{"compound": "MoOCl₄(ads) → MoOCl₃(ads) + Cl(ads) on Mo(321) at a Cl precoverage of 7.2 nm⁻²", "system": "1.11 nm² cell", "method": "optB88-vdW//rev-vdW-DF2", "remark": "the same calculation in rev-vdW-DF2 missed its lab check on clean surfaces' barriers; the saddle has no imaginary mode on a rigid slab; the layer rearranges into a higher form than its reference, and a lower one may exist", "energy of the transition state less that on the clean surface, both relative to the gas [eV]": 4.27}
{"compound": "the reaction Ir(EtCp)(chd)* → Ir(cyclo[C(CHCH3)CHCHCHCH])(chd)* + H* on Ir(211) precovered with 7.7 O per nm²", "system": "1.82 nm² cell, chd: 1,3-cyclohexadiene", "method": "rev-vdW-DF2", "remark": "this method missed its lab check on clean surfaces' barriers; an adsorbate's ring lies on the surface, and has nearly left its metal; DFT didn't follow the whole path", "activation barrier from the adsorbed reactant [eV]": 0.81}
{"compound": "the gas-phase reaction MoCl4(NCMe)2 + H2 → MoHCl3(NCMe)2 + HCl", "system": "NCMe: acetonitrile", "method": "transition-state theory on PBE0-D3(BJ)", "remark": "not checked against measurements; oxidative addition wasn't searched", "log10 of the rate per molecule in s⁻¹ under 100 Pa of the co-reactant (200 °C)": -9.5, "log10 of the rate per molecule in s⁻¹ under 100 Pa of the co-reactant (300 °C)": -7.0, "log10 of the rate per molecule in s⁻¹ under 100 Pa of the co-reactant (400 °C)": -5.3}
{"compound": "splitting of surface-bound (CH₃)₃CNH₂ into surface-bound CH₃C(CH₂)(CH₃)NH₂ and one hydrogen adatom on rhodium (111) precovered with methylcyclopentadienyl at an areal density of 1.9 nm⁻²", "system": "1.57 nm² cell", "method": "harmonic transition-state theory on optB88-vdW//rev-vdW-DF2", "remark": "the same calculation in rev-vdW-DF2 missed its lab check on clean surfaces' barriers; any barrier to entering the layer is left out; may be too fast, as any rise to the separated fragments isn't counted", "log10 of the reaction probability per collision from the gas (300 °C, if the layer doesn't block it)": -0.6}